First-principles data

With rev-vdW-DF2, we obtain for the reaction Ru(cymene)(tmm)* + O* → Ru(cyclo[C(CH(CH3)2)CHCHC(CH2)CHCH])(tmm)* + OH* on Ru(0001) precovered with 5.0 O per nm² (1.59 nm² cell, cymene: p-cymene, tmm: trimethylenemethane) a C-H distance in the transition state (breaking bond) of 1.39 Å, a H-O distance in the transition state (forming bond) of 1.34 Å, a magnitude of the transition state's imaginary frequency (rigid slab) of 1555 cm-1, a net Bader charge on the adsorbate in the transition state of -0.57 e and a zero-point correction to the forward barrier of -0.19 eV.

Calculations on the reaction Rh(cod)(Cp)* → Rh(cyclo[CH2CH2CHCHCH2CHCHCH])(Cp)* + H* on Rh(211) precovered with 7.9 NH per nm² (1.78 nm² cell, cod: 1,5-cyclooctadiene) with rev-vdW-DF2 yield a C-H distance in the transition state (breaking bond) of 1.64 Å, a magnitude of the transition state's imaginary frequency (rigid slab) of 788 cm-1, a net Bader charge on the adsorbate in the transition state of -0.06 e and a zero-point correction to the forward barrier of -0.14 eV.

Calculations on the reaction HCHO* → HCO* + H* on Si/Ti-terminated Ti5Si3(0001) with rev-vdW-DF2 (remark: the program warned about an electronic state) yield a C-H distance in the transition state (breaking bond) of 1.75 Å, a magnitude of the transition state's imaginary frequency (rigid slab) of 747 cm-1, a net Bader charge on the adsorbate in the transition state of -1.66 e and a zero-point correction to the forward barrier of -0.16 eV.

With rev-vdW-DF2, we obtain for the reaction CH2CH2NH2* → CHCH2NH2* + H* on Co/Si-terminated CoSi2(110) a C-H distance in the transition state (breaking bond) of 1.79 Å, a magnitude of the transition state's imaginary frequency (rigid slab) of 657 cm-1, a net Bader charge on the adsorbate in the transition state of -0.74 e and a zero-point correction to the forward barrier of -0.15 eV.